formula; symmetry; system; functional; remark; result
TiHfAsB; P6₃mc; -; PBEsol; -; lowest optical phonon at the zone centre (negative if imaginary) 83.99 cm⁻¹
CuHgF5; C2/m; -; SevenNet-0 (machine-learned potential); -; lowest optical phonon at the zone centre (negative if imaginary) 73.16 cm⁻¹
Ag2Ni; P-3m1; -; SOGGA11; -; "lowest optical phonon at the zone centre (negative if imaginary) 60.24 cm⁻¹; reflectance at 589 nm 64.75 %; refractive index at 589 nm 2.517; extinction coefficient at 589 nm 4.024; refractive index at 193 nm 0.964; extinction coefficient at 193 nm 1.471"
Ni₃Co₆NbTi₂; R3m; -; PBEsol; -; lowest optical phonon at the zone centre (negative if imaginary) 141.6 cm⁻¹
PtTiSi₂; Pmmm; -; PBEsol; -; lowest optical phonon at the zone centre (negative if imaginary) 56.93 cm⁻¹
ScCuOSe; R-3m; -; PBEsol; -; lowest optical phonon at the zone centre (negative if imaginary) 99.59 cm⁻¹
ordered PbHgSe₀.₅Te₁.₅; Pmm2; -; PET-MAD-S 1.6 (machine-learned potential); -; lowest optical phonon at the zone centre (negative if imaginary) 14.01 cm⁻¹
CrPt12Zn3; P4/mmm; -; PET-OMat-S (machine-learned potential); -; lowest optical phonon at the zone centre (negative if imaginary) 39.29 cm⁻¹
Ni₃V₄; P6/mmm; -; PBEsol; -; lowest optical phonon at the zone centre (negative if imaginary) 154.5 cm⁻¹
FePd₃Co₂; Pmm2; -; MACE-MPA-0 (machine-learned potential); -; lowest optical phonon at the zone centre (negative if imaginary) 72.42 cm⁻¹
GaVO4; Pnc2; -; PBEsol; -; lowest optical phonon at the zone centre (negative if imaginary) 137.1 cm⁻¹
CS2; Pnma; at 1.5 GPa; MACE-MPA-0+D3(BJ) (machine-learned potential); doubtful: it relaxed to a cell whose proportions differ from the given one's by over 8%; lowest optical phonon at the zone centre (negative if imaginary) 47.73 cm⁻¹
CuInSe₂ (copper indium selenide); R3̄m; -; SevenNet-l3i5 (machine-learned potential); -; lowest optical phonon at the zone centre (negative if imaginary) 39.88 cm⁻¹
Bi₂In₂Au₅Co; P3m1; -; PET-OMat-S (machine-learned potential); -; lowest optical phonon at the zone centre (negative if imaginary) 23.20 cm⁻¹
hcp Cu; P63/mmc; +4.5% biaxial strain in the (0001) plane; LDA; -; lowest optical phonon at the zone centre (negative if imaginary) 131.9 cm⁻¹
Zn7S5SeTe; R3m; -; Stillinger-Weber (force field); -; lowest optical phonon at the zone centre (negative if imaginary) 32.29 cm⁻¹